Calculated properties

At the r²SCAN+rVV10 with HSE06 band edges level, tetragonal zirconia-structured zirconia (001) covered by sodium (110) shows an electron barrier of 0.57 eV.

At the r²SCAN+rVV10 with HSE06 band edges level, a ruthenium (10-11) (P63/mmc)/6H silicon carbide (10-10) Schottky contact (remark: this method failed a lab check: a barrier's change between two metals on one substrate) shows an electron barrier of 1.57 eV and a hole barrier of 1.34 eV.

At the r²SCAN with HSE06 band edges level, dititanium nitride/cadmium telluride (001) (remark: this method failed its lab check) shows an electron barrier of -0.08 eV and a hole barrier of 1.33 eV.

At the r²SCAN+rVV10 with HSE06 band edges level, a palladium silicide (11-21) (P-62m)/cobalt(II) fluoride (101) (P42/mnm) Schottky contact (remark: this method failed a lab check: a barrier's change between two metals on one substrate) shows an electron barrier of 2.47 eV and a hole barrier of 2.50 eV.

At the r²SCAN with HSE06 band edges level, V3Pd/c-BN (001) (remark: this method failed its lab check) shows an electron barrier of 3.35 eV and a hole barrier of 2.43 eV.

According to r²SCAN with HSE06 band edges, Mo3Ga/diamond (001) (remark: this method failed its lab check) has an electron barrier of 3.40 eV and a hole barrier of 1.89 eV.

At the r²SCAN+rVV10 with HSE06 band edges level, a tantalum disilicide (0001) (P6422)/BaMg2Sb2 (0001) (P-3m1) Schottky contact (remark: this method failed a lab check: a barrier's change between two metals on one substrate) shows an electron barrier of 0.38 eV and a hole barrier of 0.78 eV.

According to r²SCAN+rVV10 with HSE06 band edges, the gold (100)/ML molybdenum ditelluride contact (remark: this method failed a lab check: a barrier's change between two contacts, against spectra) has an electron barrier of 0.676 eV and a hole barrier of 0.70 eV.

At the r²SCAN with HSE06 band edges level, HfSn/gallium nitride (0001) (remark: this method failed its lab check) shows an electron barrier of 0.33 eV and a hole barrier of 2.82 eV.

At the r²SCAN with HSE06 band edges level, molybdenum mononitride/germanium (111) (remark: this method failed its lab check) shows an electron barrier of 0.75 eV and a hole barrier of -0.10 eV.

At the r²SCAN with HSE06 band edges level, Ta2AlC on AlN(0001) (remark: this method failed its lab check) shows an electron barrier of 1.94 eV and a hole barrier of 3.67 eV.

At the r²SCAN with HSE06 band edges level, Sc5Si3/silicon (110), with H segregated at the interface (remark: this method failed its lab check) shows an electron barrier of 0.21 eV and a hole barrier of 0.91 eV.

According to r²SCAN+rVV10 with HSE06 band edges, polar orthorhombic hafnia-structured zirconia (210) covered by CuAu (101) has an electron barrier of 2.50 eV.

According to r²SCAN with HSE06 band edges, YSb on Ge(110) (remark: this method failed its lab check) has an electron barrier of 0.55 eV and a hole barrier of 0.11 eV.

At the r²SCAN+rVV10 with HSE06 band edges level, a niobium disilicide (10-10) (P6222)/indium disilicate (010) (C2/m) Schottky contact (remark: this method failed a lab check: a barrier's change between two metals on one substrate) shows an electron barrier of 0.59 eV and a hole barrier of 4.19 eV.

According to r²SCAN+rVV10 with HSE06 band edges, Fd-3m LuRh2(110) on P-4m2 CdZnTe2(100) [zincblende (110)] (remark: this method failed a lab check: a barrier's change between two metals on one substrate) has an electron barrier of 0.61 eV and a hole barrier of 0.92 eV.

According to r²SCAN+rVV10 with HSE06 band edges, Bi(0001) on MgCO3(10−14) (calcite structure) has an electron barrier of 2.84 eV.

At the r²SCAN with HSE06 band edges level, LaRh2/Ga2AsP (001) (remark: this method failed its lab check) shows an electron barrier of 0.91 eV and a hole barrier of 0.90 eV.

According to r²SCAN with HSE06 band edges, PdIn/diamond (001) (remark: this method failed its lab check) has an electron barrier of 4.45 eV and a hole barrier of 0.85 eV.

According to r²SCAN with HSE06 band edges, Mo3Os/gallium nitride (10-10) (remark: this method failed its lab check) has an electron barrier of 1.16 eV and a hole barrier of 1.99 eV.

According to r²SCAN+rVV10 with HSE06 band edges, a NbIr3 (110) (Pm-3m)/copper scandium oxide (11-20) (P63/mmc) Schottky contact (remark: this method failed a lab check: a barrier's change between two metals on one substrate) has an electron barrier of 1.75 eV and a hole barrier of 1.91 eV.

At the r²SCAN with HSE06 band edges level, cobalt monosilicide/Cd2SeTe (110) (remark: this method failed a lab check: a barrier's change between two contacts on one III–V crystal; this method failed a lab check: a barrier's change between two nitrides or other such compounds on Si or Ge) shows an electron barrier of -0.30 eV and a hole barrier of 1.39 eV.

At the r²SCAN with hybrid band edges level, a Mg0.8Ba0.2O gate dielectric on ML tungsten disulfide (remark: a learned potential made the glass; this method failed its lab check) shows an electron barrier of 3.209 eV and a hole barrier of 0.093 eV.

At the r²SCAN+rVV10 with HSE06 band edges level, quartz-structured germanium dioxide (0001) covered by bismuth (0001) shows an electron barrier of 0.22 eV.